DFT results

rVV10 run on ClH3Pb (Cmc21, no. 36) finished: calculated min. direct gap = 3.050 eV
PET-MAD-S 1.6 (machine-learned potential) run on PtSnTe4 (C2/m, no. 12) (remark: doubtful: it includes the strain energy of another functional's geometry) finished: formation energy from the elements = -0.28 eV per atom
r2SCAN run on CuRuSr2Zn6 (C2/m, no. 12) finished: volume = 20.5 Å³ per atom
PBEsol run on B2Mn6Si (Immm, no. 71) finished: formation energy from the elements = -0.42 eV per atom